Formula  Symmetry  Functional  Electron effective mass [mₑ]
Sr₃Na₃As₂Sb  P6̄2m  DFT-HSE06  0.15